Calculated properties

Calculations on palladium atoms randomly occupying molybdenum lattice sites in Mo (molybdenum) in Im-3m (c = 3.0/100 per lattice site) with r2SCAN on PBEsol geometries yield a rough share of the projected density of states at the Fermi level (on Mo) of 96 % and a rough share of the projected density of states at the Fermi level (on Pd) of 4 %.

With r2SCAN on PBEsol geometries, we obtain for rhenium atoms randomly occupying aluminum lattice sites in Al3Sc (scandium trialuminide) in Pm-3m (4% of Al sites, equivalent to 2.9 per 100 total lattice sites) a rough share of the projected density of states at the Fermi level (on Sc) of 58 %, a rough share of the projected density of states at the Fermi level (on Al) of 25 % and a rough share of the projected density of states at the Fermi level (on Re) of 17 %.

Calculations on fluorine atoms randomly occupying silicon lattice sites in TiSi2 (titanium disilicide) in Fddd (4% of Si sites, equivalent to 2.9 per 100 total lattice sites) with r2SCAN on PBEsol geometries yield a rough share of the projected density of states at the Fermi level (on Ti) of 81 %, a rough share of the projected density of states at the Fermi level (on Si) of 18 % and a rough share of the projected density of states at the Fermi level (on F) of 1 %.

Calculations on randomly placed I atoms on Ir sites in Ir in Fm-3m (5.8 per 100 lattice sites) with r2SCAN on PBEsol geometries yield a rough share of the projected density of states at the Fermi level (on Ir) of 98 % and a rough share of the projected density of states at the Fermi level (on I) of 2 %.

Calculations on rhodium atoms randomly occupying ruthenium lattice sites in Ru (elemental ruthenium) in P63/mmc (c = 25.0/100 per lattice site) with r2SCAN on PBEsol geometries yield a rough share of the projected density of states at the Fermi level (on Ru) of 74 % and a rough share of the projected density of states at the Fermi level (on Rh) of 26 %.

With r2SCAN on PBEsol geometries, we obtain for randomly placed Cl atoms on Ni sites in NiAl in Pm-3m (6.1 per 100 lattice sites, or 12% of the Ni sites) (remark: many defects may have changed form on relaxing) a rough share of the projected density of states at the Fermi level (on Ni) of 87 %, a rough share of the projected density of states at the Fermi level (on Al) of 11 % and a rough share of the projected density of states at the Fermi level (on Cl) of 2 %.

Calculations on chemical (antisite) disorder in Al3 Ru2 in I4/mmm (Bragg–Williams order parameter 0.90, with 1 for perfect order and 0 for complete disorder, initialized ferromagnetically) with PBEsol (remark: relaxed without spin) yield a rough share of the projected density of states at the Fermi level (on Al) of 8 % and a rough share of the projected density of states at the Fermi level (on Ru) of 92 %.

With PBEsol, we obtain for cobalt atoms randomly occupying copper lattice sites in Cu (copper) in Fm-3m (12.0 defects per 100 lattice sites, initialized ferromagnetically) (remark: from only two cells) a rough share of the projected density of states at the Fermi level (on Cu) of 44 % and a rough share of the projected density of states at the Fermi level (on Co) of 56 %.